Calculated properties

| Crystal | Symmetry | Case | lab value | Functional | Remark | Result |
|---|---|---|---|---|---|---|
| platinum palladium selenide Pt3PdSe8 | R-3m | - | - | r²SCAN+D3(BJ)-ATM | - | heat of formation -0.41 eV/atom |
| Hf5MoRu4 intermetallic | P4/mmm | - | - | DFT-PBEsol | - | lowest optical-branch frequency at the BZ center (negative for an imaginary mode) 49.03 cm^-1 |
| VRu3Ge2 | P4/mmm | (101) surface, 5.7 Å film | - | DFT-r2SCAN | - | vacuum work function 4.42 eV |
| MgAgSn intermetallic | I4/mmm | (110) surface plane, 4.5 Å film | - | r²SCAN+SOC | doubtful: it includes the strain energy of another functional's geometry | surface formation energy 0.63 J/m² |
| ScBr2I | C2/m | - | - | PET-OMat-S+D3(BJ) (machine-learned potential) | - | lowest optical-branch frequency at the BZ center (negative for an imaginary mode) 41.52 cm^-1 |
| Ba2CoN2 | C2/m | (010) surface, 5.6 Å film | - | vdW-DF-cx | doubtful | vacuum work function 0.43 eV |
| VRuNiGa intermetallic | I-4m2 | Mn on the Ni site, 1 in 8 | - | DFT-PBEsol | - | mean density of states in a window of roughly ±0.4 eV centred on EF 0.754 states/eV per atom |
| TaFePt2 | P4/mmm | - | - | DFT-PBEsol | - | mean density of states in a window of roughly ±0.4 eV centred on EF 0.601 states/eV per atom; spin polarization near EF -50.70 %; largest local magnetic moment (spin contribution) 1.225 Bohr magnetons |
| ordered In0.5Ga0.5Bi | I-42d | (110) surface plane, 9.2 Å film | - | DFT-PBEsol | - | IP 4.11 eV |
| rutile germanium oxide | P42/mnm | Rh on the Ge site, 1 in 8 | undoped GeO2 (rutile, P42/mnm): band gap 4.6 eV | DFT-HSE06 | doubtful | computed maximum gap around the Fermi energy 1.630 eV |
| ordered Mg0.625Zn0.375O | P2/m | neutral O vacancy defect (site 4 of 4), 32-atom cell, from the pure elements | - | r²SCAN+D4 | - | defect formation enthalpy ΔHf 6.22 eV |
| Heusler MnCo2Sn | - | Ge on the Co site, 25% Ge | - | vdW-DF2 | doubtful: the cells may differ in a second way, such as a distortion that only some of them made, so their differences needn't come from the stated change | mean density of states in a window of roughly ±0.4 eV centred on EF 0.848 states/eV per atom; spin polarization near EF -40.10 %; total spin magnetic moment of the cell 10.59 Bohr magnetons; largest local magnetic moment (spin contribution) 3.656 Bohr magnetons |
| Ba3Ti2InO9 | P-3m1 | neutral Ti vacancy, 30-atom cell | - | DFT-PBEsol | - | mean density of states in a window of roughly ±0.4 eV centred on EF 0.437 states/eV per atom; spin polarization near EF -44.52 %; total spin magnetic moment of the cell 5.982 Bohr magnetons; largest local magnetic moment (spin contribution) 0.893 Bohr magnetons |
| anticotunnite caesium sulphide | - | (001) surface plane, 15.4 Å film | - | HSE03 | - | IP 2.96 eV |
| L21 NbCo2Al | - | Pb on the Co site, 1 in 16 | - | vdW-DF2 | doubtful: it includes the strain energy of another functional's geometry | ΔE_sub 4.83 eV |
| Zn2Ge2P3As | C2 | - | - | DFT-HSE06 | - | computed bandgap energy 1.87 eV |
| indium(II) bromide | Pnna | (001) surface plane, 10.3 Å film | - | r²SCAN+SOC | - | electron affinity χ 3.67 eV |
| InGaSTe | - | sheet | - | DFT-r2SCAN | - | computed maximum gap around the Fermi energy 0.467 eV; computed HOMO-LUMO gap 0.467 eV |
| Pd6Au5In intermetallic | Immm | neutral Pd vacancy defect (next to 7 Au, 1 In and 4 Pd), 36-atom cell | - | TASK | - | mean density of states in a window of roughly ±0.4 eV centred on EF 0.369 states/eV per atom |
| cesium scandium silver fluoride Cs2ScAgF6 | Fm-3m | (110) surface plane, 9.5 Å film | - | DFT-HSE06 | - | IP 7.40 eV |
| RhGeO4 | Cmmm | (010) surface plane, 12.6 Å film | - | vdW-DF3-opt1 | doubtful: it includes the strain energy of another functional's geometry | surface formation energy 1.61 J/m² |
| Y4Sb3S | Cmmm | neutral Y interstitial, 32-atom cell | - | optB88-vdW | - | mean density of states in a window of roughly ±0.4 eV centred on EF 0.380 states/eV per atom |
| gallium telluride Ga7Te10 | R32 | Mn on the Ga site (site 1 of 3), 1 in 14 | - | HSE06+SOC | doubtful: the moment doesn't fit the electron count, so bands are partly filled on this k-mesh | computed maximum gap around the Fermi energy 1.086 eV; total spin magnetic moment of the cell 5.675 Bohr magnetons; largest local magnetic moment (spin contribution) 4.464 Bohr magnetons; maximum absolute local orbital moment 0.014 Bohr magnetons |
| Fe3As | P63/mmc | (0001) surface, 6.3 Å film | - | DFT-PBEsol | - | mean density of states in a window of roughly ±0.2 eV centred on EF 0.897 states/eV per atom; spin polarization near EF -27.50 %; largest local magnetic moment (spin contribution) 2.333 Bohr magnetons |
| GaAl2As3 | Pmn21 | (100) surface, 6.0 Å film | - | TASK | - | electron affinity χ 4.58 eV |
| lanthanum iron silicide LaFe2Si | - | (11-20)-oriented film, about 8 Å thick (on the ordered crystal's own axes), with Ni for the outermost Fe | - | DFT-r2SCAN | - | magnetic moment 0.63 Bohr magnetons per atom |
| indium tin selenide In4SnSe8 | R3m | P on the Se site (next to 3 In), 1 in 16 | - | BEEF-vdW | - | computed HOMO-LUMO gap 0.000 eV |
| Co5Pt4Ni4 intermetallic | I4/m | - | - | DFT-r2SCAN | - | lattice parameter a 9.274 Å; lattice constant c 3.718 Å; ρ_calc 13.60 g/cc; mean nearest-neighbor separation 2.485 Å; minimum interatomic distance 2.454 Å |
| CuIrIn4 intermetallic | P4/mmm | - | - | DFT-PBEsol | doubtful | formation energy referenced to the Fm-3m phases of IrIn2 and CuIn2 -7.821 meV atom⁻¹ |
| CsO4Br | I41/amd | - | - | DFT-HSE06 | doubtful | direction-averaged hole mass mh (harmonic mean) 5.025 mₑ |
| Ti2MoPd | Fm-3m | (110) surface, 8.8 Å film | - | DFT-HSE06 | - | mean density of states in a window of roughly ±0.2 eV centred on EF 0.539 states/eV per atom |
| SrCa3Zn | Cm | neutral Zn-on-Sr antisite (12-fold site), 30-atom cell, from the pure elements | - | r²SCAN+SOC | doubtful: it includes the strain energy of another functional's geometry | defect formation enthalpy ΔHf 0.67 eV |